r2SCAN ΔSCF gives S on O's site in alpha-Al2O3 in R-3c (charge 0, atom: Al with 5 O at 1.80 to 2.07 Å and 1 S at 2.10 Å, 2.1 Å from the defect) (remark: such values missed their lab check, which had only other elements) a ΔBE(Al 2p) vs. defect-free bulk of -0.51 eV, an initial-state contribution to the Al 2p core-level shift relative to the perfect crystal of -0.29 eV and a ΔEB(Al 2p) due to final-state effects (vs. the pristine host) of -0.22 eV.
PBEsol ΔSCF on r2SCAN geometries predicts that B on Al's site next to a vacancy of N in wurtzite AlN in P63mc (charge +3, atom: Al with 4 N at 1.82 to 2.21 Å and 2 Al at 2.64 Å, 2.6 Å from the defect) (remark: such values missed their lab check, which had only other elements) has a ΔBE(Al 2p) vs. defect-free bulk of 1.64 eV.